Calculations on an O atom (bonded to 3 In and 1 Zn at 1.94 to 2.27 Å) in non-crystalline InGaZnO4 (non-defective cell, melt-quench realization 3) with LAK on r2SCAN geometries (remark: such values missed their lab check; a learned potential made the glass; the sign means little, as η is near 1) yield a ¹⁷O quadrupolar coupling constant C_Q of 1.67 MHz.